Crystal; Space group; System; Method; Result
β-Si3N4; P63/m; Pt on Si's site, charge -4, Pt relaxed off the site; hybrid DFT (HSE06); "interatomic distance from Pt to its 3rd nearest N among the neighbours of Pt and of its original site 2.28 Å; Pt–N bond-stretching force constant (3rd closest N atom among the neighbours of Pt and of its original site) 4.0 eV/Å²; Pt–Si distance for the 2nd nearest Si atom among the neighbors of Pt and of its initial site 2.41 Å; longitudinal force constant between Pt and the 2nd nearest of the Si atoms neighboring it or its starting site 4.4 eV/Å²; d(Pt–N) for the 4th closest N atom among the neighbours of Pt and of its initial site 2.49 Å; stretching constant k(Pt–N) for the 4th nearest N among atoms neighboring Pt or its starting site 0.4 eV/Å²"
wurtzite aluminum nitride; -; Pt substituting for Al, charge -3, Pt relaxed off the site; DFT (r2SCAN); "Pt···N contact distance for the 3rd to 4th closest of the N atoms adjacent to Pt or to its site before relaxation 2.50 Å; Pt–N bond-stretching force constant (3rd to 4th closest N atoms among the neighbours of Pt and of its original site) 1.6 eV/Å²"